r2SCAN gives Ca3TiOS4 (space group Cm) a magnetic moment of 0.00 μB/atom.
r2SCAN+rVV10 gives NbV7Te8 (space group C2/m) a magnetic moment of 0.00 μB/atom.
r2SCAN gives MgFeGa (space group P4_122) a magnetic moment of 0.00 μB/atom.
r2SCAN gives MnRhZnAl2 (space group I4mm) a magnetic moment of 0.00 μB/atom.
r2SCAN predicts that Fe5Pt3 (space group I4/mmm) has a magnetic moment of 2.07 μB/atom.
r2SCAN+rVV10 gives Mg2CrBi (space group Pmma) a magnetic moment of 0.00 μB/atom.
r2SCAN+rVV10 gives YBiSnO6 (space group P21/c) a magnetic moment of 0.00 μB/atom.
r2SCAN gives BaRuO4 (space group I4_1/amd) a magnetic moment of 0.00 μB/atom.
r2SCAN gives Co2Ni4B (space group P2_1/c) (remark: the magnetic order is undecided) a magnetic moment of 0.67 μB/atom.
r2SCAN predicts that GeTaO4 (space group P2_12_12_1) has a magnetic moment of 0.00 μB/atom.
r2SCAN+U+rVV10 gives O1-NiO2 (space group P-3m1) a magnetic moment of 0.00 μB/atom.
r2SCAN+rVV10 gives ordered Hg0.4Zn0.6Te (space group P3_221) a magnetic moment of 0.00 μB/atom.
r2SCAN+rVV10 predicts that PtSnO4(CO2) (space group Pmn2_1) has a magnetic moment of 0.00 μB/atom.
PBEsol gives C14 ZrAl2 (space group P63/mmc) a magnetic moment of 0.00 μB/atom.
r2SCAN gives CoTe2 (space group Pa-3) a magnetic moment of 0.32 μB/atom.
r2SCAN+rVV10 predicts that InAl2As3 (space group Cc) has a magnetic moment of 0.00 μB/atom.
r2SCAN gives CaCuNiTe3 (space group P3) a magnetic moment of 0.03 μB/atom.
r2SCAN predicts that Sc3MgSi (space group Cmce) (remark: the magnetic order is undecided) has a magnetic moment of 0.00 μB/atom.
r2SCAN gives V2BeP (space group P2_1/m) a magnetic moment of 0.00 μB/atom.
r2SCAN predicts that Na2CoAlO4 (space group P2/c) has a magnetic moment of 0.00 μB/atom.
r2SCAN gives Na4Cu2NiF10 (space group P2_1) a magnetic moment of 0.00 μB/atom.
r2SCAN predicts that VPd5S (space group P4/mmm) has a magnetic moment of 0.00 μB/atom.
r2SCAN gives CsGe (space group I41/acd) a magnetic moment of 0.00 μB/atom.
r2SCAN predicts that Fe3GaAl (space group R-3m) has a magnetic moment of 1.29 μB/atom.
r2SCAN+rVV10 gives Hf6AlP2 (space group P4/ncc) a magnetic moment of 0.00 μB/atom.
r2SCAN+rVV10 gives Th3P4-type Th3As4 a magnetic moment of 0.00 μB/atom.
r2SCAN predicts that Tl4TiO4 (space group I-4) has a magnetic moment of 0.00 μB/atom.
r2SCAN gives Hf3MnRuAlO (space group F-43m) a magnetic moment of 0.00 μB/atom.
r2SCAN gives NiPd2Cu (space group Fm-3m) a magnetic moment of 0.35 μB/atom.
r2SCAN+U predicts that NiAs2O4 (space group P4_2/mbc) has a magnetic moment of 0.00 μB/atom.
r2SCAN+rVV10 predicts that Pd2S (space group Pmna) has a magnetic moment of 0.00 μB/atom.
r2SCAN gives Ba2CuZrN3 (space group Cmcm) (remark: the magnetic order is undecided) a magnetic moment of 0.02 μB/atom.